| crystal | space group | method | result |
|---|---|---|---|
| Ag1 Na1 O6 P2 | C2/c, #15 | DFT-r2SCAN | mean Bader effective charge QB of Na 0.91 e; mean Bader effective charge QB of Ag 0.76 e; mean Bader effective charge QB of P 3.84 e; mean Bader effective charge QB of O -1.56 e |
| Ni1 O7 P2 | P-1, #2 | r2SCAN+U | mean Bader effective charge QB of Ni 1.70 e; mean Bader effective charge QB of P 3.87 e; mean Bader effective charge QB of O -1.35 e |
| Al3 Cu3 Ti2 | Pmmm, #47 | DFT-r2SCAN | mean Bader effective charge QB of Ti 1.14 e; mean Bader effective charge QB of Cu -0.97 e; mean Bader effective charge QB of Al 0.21 e |
| Ca8 Pt2 Rh1 | Cm, #8 | DFT-r2SCAN | mean Bader effective charge QB of Ca 1.12 e; mean Bader effective charge QB of Rh -2.95 e; mean Bader effective charge QB of Pt -2.99 e |